compound  symmetry  functional  result
FeK₂RbF₅  #127  PBE+U  largest on-site spin moment 3.760 μ_B
B1 GaP  -  LDA  DOS within ~0.2 eV of E_F 0.556 states/eV per atom; average Fermi velocity 8.311 10⁵ m/s